CsRbO2Cl (Cm), (010) surface, 9.7 Å film / mBEEF / work function 4.3 eV